Task: estimate the MS2 result for ScPt$_{5}$As (scandium platinum arsenide) in P4/mmm, no. 123 (remark: doubtful: the average over energy may be far from the value at the Fermi level itself, and can even change the other way).
Answer: DOS within ~0.4 eV of E$_{F}$ 0.254 states/eV per atom

Q: What does r2SCAN+D3(BJ)-ATM give for P substituting for Se in Ta3ReS6Se2 in Cm (1 in 4)?
A: The DOS within ~0.4 eV of E$_{F}$ is 0.316 states/eV per atom.

Q: What does BLYP give for an aluminum dopant on a scandium site in ScBiRu$_{2}$O$_{6}$ (scandium bismuth ruthenium oxide) in R3, no. 146 (1 of 4 replaced) (remark: doubtful: the average over energy may be far from the value at the Fermi level itself, and can even change the other way)?
A: The DOS within ~0.4 eV of E$_{F}$ is 0.651 states/eV per atom.

Task: estimate the PBEsol result for a neutral ruthenium-on-bismuth antisite defect in Zr$_{6}$RuBi$_{2}$ intermetallic in P31m, no. 157 (supercell of 27 atoms).
Answer: DOS within ~0.4 eV of E$_{F}$ 0.983 states/eV per atom

Task: estimate the r2SCAN result for MoFe$_{4}$Pt intermetallic in F$\bar{4}$3m, no. 216 (remark: doubtful).
Answer: DOS within ~0.4 eV of E$_{F}$ 0.666 states/eV per atom, spin polarisation of the electronic states near the Fermi level -26.54 % and max. atomic spin moment m$_{s}$ 2.608 Bohr magnetons

Q: What does rVV10 give for a bismuth dopant on a molybdenum site (site 2 of 2) in ZrWMo$_{2}$S$_{8}$ (zirconium tungsten molybdenum sulfide) in P3m1, no. 156 (1 of 8 replaced)?
A: The DOS within ~0.4 eV of E$_{F}$ is 0.234 states/eV per atom.

Task: estimate the r2SCAN result for NiMo3Al2B4 in Cm.
Answer: DOS within ~0.4 eV of E$_{F}$ 0.485 states/eV per atom and ΔE$_{mix}$ vs. Cmmm Ni$_{2}$AlB$_{2}$ and Cmmm Mo$_{2}$AlB$_{2}$ 76.20 meV/atom

Task: estimate the AM05 result for RhPd$_{7}$ intermetallic in Fm$\bar{3}$m, no. 225.
Answer: DOS within ~0.4 eV of E$_{F}$ 1.750 states/eV per atom

Q: What does r2SCAN+D3(BJ)-ATM give for Sc$_{5}$MoN$_{6}$ (scandium molybdenum nitride) in C2/m, no. 12?
A: The DOS within ~0.4 eV of E$_{F}$ is 0.379 states/eV per atom.

Q: What does HSE06 give for a gallium dopant on a platinum site (11-fold site) in Pt$_{2}$Ge (platinum germanide) in P31m, no. 157 (1 of 18 replaced)?
A: The DOS within ~0.4 eV of E$_{F}$ is 0.145 states/eV per atom.

Q: What does PBEsol give for a neutral nitrogen interstitial defect in Pd$_{12}$CuSn$_{6}$ intermetallic in R$\bar{3}$, no. 148 (supercell of 38 atoms)?
A: The DOS within ~0.4 eV of E$_{F}$ is 0.363 states/eV per atom.

Task: estimate the r2SCAN-L result for a neutral aluminum-on-rhodium antisite defect in RuRhAl$_{2}$ intermetallic in Fm$\bar{3}$m, no. 225 (supercell of 32 atoms) (remark: doubtful).
Answer: DOS within ~0.4 eV of E$_{F}$ 0.242 states/eV per atom